Simulation summary

r2SCAN+rVV10 run on Sr3BiS4 (I4/mmm, No. 139) finished: states at Fermi level with spin-orbit coupling = 0.10 per eV per atom
r2SCAN meta-GGA run on Sc2Mg2PtCuZn2 (P-4m2, No. 115) finished: states at Fermi level with spin-orbit coupling = 0.52 per eV per atom, cohesive energy with spin-orbit coupling = 3.43 eV/atom
r2SCAN meta-GGA run on Hf2PdZn2 (P4/mbm) finished: states at Fermi level with spin-orbit coupling = 0.58 per eV per atom
r2SCAN meta-GGA run on Fe2Ta11Se8 (Pnnm, No. 58) finished: states at Fermi level with spin-orbit coupling = 0.41 per eV per atom